crystal  symmetry  method  mean distance from C to its 2 nearest neighbours [Å]  mean distance from Si to its 2 nearest neighbours [Å]
Be₄SiC₃N₈  C2, No. 5  r2SCAN  1.229  1.650